Calculated properties

[r²SCAN+rVV10] Hg5Tl2Te8 [I-4m2, no. 119], neutral Vac_Hg: change in net spin moment caused by a single vacancy = 0.00 μB